Computed values

Crystal	Symmetry	Case	Method	Remark	Energy of substitution [eV]
Al4AsPSb2	Amm2, orthorhombic	substitutional Se impurity at the P site, 1 out of 4	AM05	doubtful: it includes the strain energy of another functional's geometry	0.30
AlCa2LaN	P2/m, monoclinic	substitutional Zn impurity at the Al site, 1 out of 6	DFT-LDA	doubtful: it includes the strain energy of another functional's geometry	0.39